Calculated properties

Task: estimate the HSE06 hybrid DFT result for a K interstitial in HfZrO$_4$ (No. 2) (an ordered alloy) (remark: a lower state may be missing; the carriers may be the host's own; this method missed its lab check on levels).
Answer: 0–0 transition energy for hole capture starting from charge state 0 4.83 eV, d$_{FC}$ (hole capture, initial charge state 0) 0.76 eV, free-to-bound emission peak (radiative hole capture, initial q = 0) 4.07 eV and emission FWHM at 300 K for hole capture in charge state 0 0.58 eV

Task: estimate the DD-RSH-CAM result for a Co interstitial in MgAl$_2$O$_4$ spinel (remark: a lower state may be missing; this method missed its lab check on levels).
Answer: 0–0 transition energy for hole capture starting from charge state +1 6.36 eV, d$_{FC}$ (hole capture, initial charge state +1) 1.39 eV, ⟨ħω⟩ (h⁺ capture, initial q = +1) 86 meV, lower bound on the HR factor for hole capture at charge +1 16.1, classical hole capture barrier from the configuration coordinate diagram (initial charge +1) 4.44 eV and free-to-bound emission peak (radiative hole capture, initial q = +1) 4.97 eV

Task: estimate the HSE06 hybrid DFT result for Cu replacing Ga in Ga$_3$AlP$_4$ (No. 215) (an ordered alloy) (remark: this method missed its lab check on levels).
Answer: zero-phonon line for electron capture in charge state -1 1.29 eV, lattice relaxation energy for electron capture by the -1 charge state 0.16 eV, mean phonon energy of the q → q − 1 electron-capture transition with q = -1 34 meV, lower-bound estimate of the Huang–Rhys parameter S for electron trapping in charge state -1 4.9, classical barrier for nonradiative electron capture in the -1 charge state 1.96 eV and peak photon energy emitted if electron capture by the -1 charge state is radiative 1.13 eV